Q: What does PBE0-D3(BJ) on r2SCAN+rVV10 geometries give for the reaction Si-O + HCl → Si-Cl + H-O of one molecule with one Si-O bond in amorphous Zn2SiO4 (at one 1.61 Å bond picked as typical, with the attacked Si bonded to 4 O, and the leaving O to 1 Si and 2 Zn at angles of 108° and 143° to the bond) (remark: a learned potential made the glass; the molecule falls apart with no barrier; the attacked bond doesn't fully break)?
A: The computed Eg (supercell, Γ, product state) is 4.84 eV.